Simulation summary

According to ωB97M-V//ωB97X-D3(BJ), the gas-phase dissociative ionization e⁻ + BCl2(NMe2) → BCl(NMe2)⁺ + Cl + 2 e⁻ (remark: not checked against measurements) has a 0 K thermochemical limit for the reaction of 11.52 eV. At the ωB97M-V//PBE0-D3(BJ) level, gaseous Cr(PF3)3 (remark: a ground state's spin is unsure) shows a multiplicity of the most stable spin state of 5. According to HSE06, the molecular H₂ interstitial defect in amorphous InGaO (In/Ga = 1/2) (void-adjacent site average) (remark: a learned potential made the glass; not checked against measurements) has a smallest single-jump activation barrier for converting H₂ into one metal-coordinated H and one OH (q = 0) of 0.71 eV and a minimum E_a for one intersite jump of H₂ (q = 0) of 1.02 eV. According to DD-PBE0 + transition-state theory with r²SCAN prefactors, O vacancy in amorphous In–Ga–O with a cation ratio In:Ga of 1:5 (180-atom model no. 4) (remark: a learned potential made the glass; not checked against measurements; corrected for the glass's own relaxation) has a base-10 logarithm of the defect diffusivity in cm²/s at 100 °C in the +2 charge state of -18.1, a base-10 logarithm of the defect diffusivity in cm²/s at 200 °C in the +2 charge state of -14.5, a base-10 logarithm of the defect diffusivity in cm²/s at 300 °C in the +2 charge state of -12.1 and a base-10 logarithm of the defect diffusivity in cm²/s at 400 °C in the +2 charge state of -10.4. At the HSE06-D3(BJ)//r²SCAN+rVV10 with a ωB97M-V cluster correction level, the etch step (*O)SiF3 + H2S(g) → *OH + SiF3(SH)(g) (H2S breaking the last Si-O back bond; once the site has reacted with 2 HF) on (101) surface of α-cristobalite SiO₂ with a single-silanol density of 4.9 nm⁻² (supercell cross-section 1.63 nm²) (remark: not checked against measurements) shows a ΔE_ads prior to reaction (< 0 when bound) of -0.49 eV, a ΣE(isolated products) − ΣE(isolated reactants) of 0.87 eV, an E(adsorbed products) − E(separated reactants) of 0.29 eV and an E_des of the gaseous product of 0.58 eV. At the r²SCAN level, Pt_Ni in nickel monosilicide in Pnma (remark: not checked against measurements) shows a dissolution energy of Pt with elemental bulk Pt and Ni as reference states of -0.30 eV. At the harmonic transition-state theory on optB88-vdW//rev-vdW-DF2 level, the elementary step Mo((CH₃)₃CN)2* → Mo((CH₃)₃CN)* + (CH₃)₃CN* on molybdenum (110) (remark: the same calculation in rev-vdW-DF2 missed its lab check on barriers; a ligand is bound by another atom than usual; the saddle is mainly another motion than the bond's breaking) shows a log10 of the forward rate coefficient in s⁻¹ at 200 °C of 8.5, a log10 of the forward rate coefficient in s⁻¹ at 300 °C of 9.4 and a log10 of the forward rate coefficient in s⁻¹ at 400 °C of 10.0. According to LAK + Boltzmann transport with a constant relaxation time, Ni₃Sn in Pmmn (DFT-r2SCAN optimised structure, a_0 < c_0 < b_0) (remark: the same calculation in r2SCAN missed its lab check on Hall coefficients for a constant mean free path; the mean Hall coefficient's sign depends on the scattering that is assumed) has an ordinary Hall coefficient for B ∥ a and ω_cτ ≪ 1 at 295 K (R_H < 0 for electrons) of 0.053 ×10⁻¹⁰ m³/C, an ordinary R_H at 295 K (H ∥ b, low-field limit, negative if electron-like) of -0.123 ×10⁻¹⁰ m³/C, an initial slope dρ_H/dB of the ordinary Hall resistivity at 295 K for B ∥ c (negative if electron-like) of 0.612 ×10⁻¹⁰ m³/C and an ordinary ⟨R_H⟩ (295 K, B → 0, orientation average) of 0.181 ×10⁻¹⁰ m³/C. At the ωB97M-V without VV10//ωB97X-D3(BJ) level, gaseous TiO(OH)2 (name: dihydroxooxotitanium) shows a μ_tot of 0.74 D. According to HSE06 ΔSCF on r²SCAN geometries, an In atom (with a share of the trapped electrons; neighbours O at 2.09, 2.25, 2.34 and 2.45 Å; nearest metal Ga at 2.61 Å; 1.09 Å from the defect) at an O vacancy (charge 0; the missing O was bonded to 1 In and 2 Ga; nearest metals In at 1.1 Å, Ga at 1.5 Å, Ga at 3.2 Å, Ga at 3.3 Å and Ga at 3.4 Å) in amorphous In-Ga-Zn-O (In:Ga:Zn = 1:4:1) (remark: not checked against measurements; a learned potential made the glass; includes a lasting rearrangement of the glass) has an E_B(In 3d) − ⟨E_B(In 3d, defect-free film)⟩ of 0.02 eV. At the rev-vdW-DF2 level, Al(Me-amd)(CH3) adsorbed on Al-terminated RuAl(100) (Me-amd: N,N'-dimethylacetamidinate) shows a ΔWF on adsorption, 1.07 nm² per adsorbate of 0.14 eV and a maximum harmonic vibrational wavenumber of the adsorbate of 2998 1/cm. At the HSE06 on r²SCAN+rVV10 geometries level, a 5-layer stack of MoS2 in AbA BcB CaC BcB AbA stacking (stacking notation starts at the bottom, capitals mark anions) (remark: not checked against measurements) shows a vacuum-aligned CBM at K (top-side vacuum reference) of -4.214 eV, a proportion of the conduction-band-edge state localised in layer 1 from the bottom of 50 %, a proportion of the conduction-band-edge state localised in layer 2 from the bottom of 0.00 %, a proportion of the conduction-band-edge state localised in layer 3 from the bottom of 0.00 %, a proportion of the conduction-band-edge state localised in layer 4 from the bottom of 0.00 % and a proportion of the conduction-band-edge state localised in layer 5 from the bottom of 50 %. According to RPBE, interstitial H at the Si-terminated CoSi₂(111)/Ti(0001) coincidence interface (0.86 nm² of interface per solute atom, supercell with 7:12 surface cells, rotation angle 10.9°, in-plane strains in Ti of -2.2% and -2.2%) (remark: the same calculation in r2SCAN missed its lab check; an idealized interface, with no sites tried inside the Ti; the partner has distorted; the fracture surfaces are metastable; the interface was relaxed in a higher electronic state; the conductor would break within itself first) has a Rice-Wang ΔW_sep per solute, solute retained on the cleaved Ti surface (< 0 embrittling) of -0.40 eV. At the RPBE on r²SCAN+rVV10 geometries level, isolated Sn atom on substrate-free 1H-MoS₂ single layer with two side-by-side through-thickness S divacancies (remark: the same calculation in r2SCAN+rVV10 missed its lab check; a lower state that displaces an atom of the sheet isn't counted) shows a maximum binding energy over all sites, relative to the free atom (positive = bound) of 2.71 eV and an energy of the most strongly bound site measured from the adatom state on the pristine sheet of -2.08 eV. At the r²SCAN-D4//ωB97X-D3(BJ) level, the gas-phase dissociative electron attachment e⁻ + (SiMeCl2)2 → CH3SiCl2SiCl2 + CH3⁻ (parent molecule: 1,1,2,2-tetrachloro-1,2-dimethyldisilane) (remark: not checked against measurements) shows a 0 K thermochemical limit for the reaction of 3.64 eV. According to RPBE//r²SCAN+rVV10, the reaction PH* → P* + H* (decomposition of an adsorbed fragment; the group's H moves to a surface Si atom that is bonded to its site) bridging neighbouring atoms of two dimers in one row (Si and Si) on (001)-(2×1) surface of Si, clean away from the reaction site (periodic surface cell, 2.36 nm²) (remark: not checked against measurements; the surface rearranged as it relaxed) has a best-site reaction energy to the product, among the sites sampled of -0.98 eV.